According to DFT-r2SCAN, Zr3Co3Zn2Hg in #38 (remark: doubtful) has a ΔEf of -0.20 eV atom⁻¹.